Compound  Space group  System  Functional  Remark  Result
monoclinic Co₂Ni₂SiGe  Pm, monoclinic  -  PET-OMat-S (machine-learned potential)  -  bulk modulus 191 GPa
rhombohedral AlAg  R3̄m, rhombohedral  -  DFT-PBEsol  -  volume 16.2 Å³ per atom
AlInGa2O6  P-3m1  +1% biaxial strain in the (0001) plane, other dimensions held  DFT-PBEsol  doubtful  hole mass (harmonic mean over directions) 1.869 m_e
HgI₂  -  2D form  DFT-r2SCAN  doubtful  hole mass (harmonic mean over directions) 0.857 m_e